## α-cristobalite SiO2(101) with 4.9 F per nm², band of the Si-F stretch of F bonded to Si (mixed with the motion of the slab's own bonds; 8 modes per cell), 1.6 nm² cell
GGA-PBEsol results
remark: such values missed their lab check in r2SCAN+rVV10
harmonic wavenumber (intensity-weighted mean): 957 cm-1

## bare buckled-dimer Si(100)-p(2×2) surface, gain peak (mostly the antisymmetric deformation of CH3 bonded to Si) in the infrared difference spectrum (after less before, reacting groups only, field normal to the surface, 20 cm-1 line width) of the step SiMe3Cl → SiMe3* + Cl*, 1.2 nm² surface cell
r²SCAN+rVV10 results
remark: the product may have lower forms
harmonic wavenumber: 1445 cm-1